AuIn₂AsTe₂ (space group I-42m) by DFT (r2SCAN) → net spin moment 0.00 μB/atom